Calculated properties

BEEF-vdW predicts that Ba2LaO3 in Immm has a density of electronic states g(E) within roughly 0.2 eV on either side of the Fermi level of 0.294 states/eV per atom.
HSE06 gives Cu4Zn3Al2 (10-10) in P-3m1 (14.3 Å thick film) (remark: doubtful: the cells may differ in a second way, such as a distortion that only some of them made, so their differences needn't come from the stated change) a density of electronic states g(E) within roughly 0.2 eV on either side of the Fermi level of 0.254 states/eV per atom.